{"formula": "Sc4Ba3O9", "sg": "R3", "case": "on the lattice of Ba3Lu4O9", "xc": "r2SCAN", "average nearest-neighbor distance [Å]": 2.265, "Sc-site bond length averaged over the 6 nearest neighbours [Å]": 2.212}
{"formula": "BiAuOTe", "sg": "Cmme", "case": "at 1.5 GPa", "xc": "MACE-MPA-0 (machine-learned potential)", "remark": "without LO-TO splitting", "highest optical phonon frequency at Γ [cm-1]": 382}
{"formula": "Mg2Y3Zn", "sg": "P-3m1", "xc": "PET-OMAD-S (machine-learned potential)", "remark": "without LO-TO splitting", "highest optical phonon frequency at Γ [cm-1]": 239}
{"formula": "Ti2Rh4SiGe", "sg": "Cmmm", "case": "+0.75% biaxial strain in the (001) plane", "xc": "HISS", "minimum optical phonon frequency ω_min at the Γ point (imaginary modes negative) [cm-1]": 28.63}
{"formula": "Hf2Si", "sg": "I4/mcm", "xc": "PBEsol", "N(E) within ~0.2 eV of EF [states/eV per atom]": 0.413}
{"formula": "Pt3In2Te2", "sg": "R-3m", "xc": "r²SCAN+rVV10", "remark": "doubtful: it includes the strain energy of another functional's geometry", "formation energy per atom [eV/atom]": -0.3}
{"formula": "VFeSb", "sg": "P63/mmc", "case": "+3% uniaxial strain along [1-100]", "xc": "WC", "computed band-gap energy [eV]": 0.0}
{"formula": "Ir2B3", "sg": "P63/mmc", "xc": "PET-OMat-S (machine-learned potential)", "remark": "without LO-TO splitting", "highest optical phonon frequency at Γ [cm-1]": 638}
{"formula": "ZrK2ClI3Br2", "sg": "Cm", "xc": "LDA", "V/N [Å^3/atom]": 33}
{"formula": "Hf2GeN4", "sg": "I-42d", "case": "-2.4% uniaxial strain along [001]", "xc": "DD-RSH-CAM", "computed band-gap energy [eV]": 3.0}
{"formula": "Co2Sn2Ge", "sg": "P-3m1", "case": "on the lattice of Co2Al2Ge", "xc": "r2SCAN", "remark": "without LO-TO splitting", "highest optical phonon frequency at Γ [cm-1]": 348}
{"formula": "In4CaSb2", "sg": "R-3m", "xc": "LDA", "N(E) within ~0.2 eV of EF [states/eV per atom]": 0.584}
{"formula": "In2ZnMgSr", "sg": "I-4m2", "xc": "r2SCAN", "V/N [Å^3/atom]": 26}
{"formula": "GaYCO", "sg": "R-3m", "case": "-3% uniaxial strain along [1-100]", "xc": "r2SCAN", "total energy per atom referenced to zero strain [meV atom⁻¹]": 10.85, "tension-positive uniaxial stress [GPa]": -8.545}
{"formula": "Ag2CdSiSTe3", "sg": "Cm", "xc": "PBEsol", "electron band mass [m0]": 0.08}
{"formula": "LaRh2Si2N", "sg": "I4/mmm", "xc": "r2SCAN", "intrinsic resistivity at 300 K [uOhm cm]": 29}